Computed values

- monoclinic KLiN2H4S2O6 in P21: r2SCAN electron effective mass at 8° from the a axis 0.57 m₀, electron effective mass along the b axis 0.58 m₀, effective mass of electrons at an angle of 8° to the normal of the ab plane 0.60 m₀
- rhombohedral RbPt2Te3 in R-3m: r2SCAN+rVV10 me* in the ab plane 0.25 m₀, me*[001] 0.40 m₀
- monoclinic Na4CuPd3O8 in C2/m: r2SCAN CB effective mass me* at 5° from the a* direction 3.5 m₀, effective mass of electrons at an angle of 5° to the crystallographic c axis 6.3 m₀, electron effective mass along the b axis 14 m₀
- triclinic Mn3O2F4 in P-1: r2SCAN+U electron effective mass at 24° from the b axis 0.85 m₀, conduction-band effective mass at 23° from [11−1] 1.4 m₀, conduction-band effective mass at 18° from [1−11] 2.4 m₀